chalcopyrite AlCuS₂ | r²SCAN | ρ: 3.50 g/cm3 | energy above the convex hull of competing phases: -64 meV atom⁻¹ | E_coh: 4.32 eV per atom; vs expt.: density = 3.47 g/cm³ (chalcopyrite)
MnVF6 in Imma | r2SCAN+U | computed band gap Eg: 0.00 eV
nitronium nitrate (N₂O₅) | r2SCAN+rVV10 | ρ: 2.27 g/cm3 | energy above the convex hull of competing phases: 32 meV atom⁻¹ | E_coh: 3.58 eV per atom; vs expt.: density = 2.05 g/cm³ (hexagonal, 288 K)
WLiF₆ in P-1, No. 2 | r2SCAN+U | ρ: 4.92 g/cm3 | energy above the convex hull of competing phases: -28 meV atom⁻¹
MgS in F-43m, No. 216 | r2SCAN+rVV10 | ΔHf: -1.65 eV per atom; vs expt.: MgS (niningerite, Fm-3m): formation enthalpy = -348 kJ/mol (298.15 K)
Sn₂Ni₃Ti₂ in R3m, No. 160 | GGA-PBE | ρ: 7.66 g/cm3 | E_coh: 4.90 eV per atom | N(EF): 0.56 per eV per atom
MnK₂P₂O₇ in P-42₁m, No. 113 | r2SCAN+U | max. atomic moment: 4.10 μB | μ0M: 0.00 T | lowest energy among non-FM spin configurations, referenced to FM: -2 meV per magnetic atom
CoNiCs₃O₅ in P3m1, No. 156 | r²SCAN (remark: the magnetic order is undecided) | max. atomic moment: 2.72 μB | μ0M: 0.10 T
V₄UP₂ in P4₂/mnm, No. 136 | r²SCAN | max. atomic moment: 1.77 μB | μ0M: 0.00 T | absolute DOS spin polarization at EF: 0.0 % | lowest energy among non-FM spin configurations, referenced to FM: -14 meV per magnetic atom
Al₃Ir₄Fe in I4₁/amd, No. 141 | r²SCAN | ΔHf: -0.82 eV per atom
MgBr2·9H2O in C2/c | r2SCAN+D3 | ρ: 1.96 g/cm3 | energy above the convex hull of competing phases: -9 meV atom⁻¹
Nb₂CaN₂ in P-3m1, No. 164 | r²SCAN | volume: 13.8 Å³/atom
Li2ZrF6 in P-31m | r2SCAN+rVV10 | net spin moment: 0.00 μB/atom
YRbCs₂F₆ in Fm-3m, No. 225 | r²SCAN | ρ: 4.09 g/cm3 | energy above the convex hull of competing phases: 11 meV atom⁻¹ | E_coh: 4.72 eV per atom
ZnFeV₄B₄ in P4/m, No. 83 | r²SCAN | max. atomic moment: 2.07 μB | μ0M: 0.33 T | absolute DOS spin polarization at EF: 14 % | lowest energy among non-FM spin configurations, referenced to FM: 24 meV per magnetic atom
ScLiK₂Sb₂ in Ibam, No. 72 | GGA-PBE | net spin moment: 0.00 μB/atom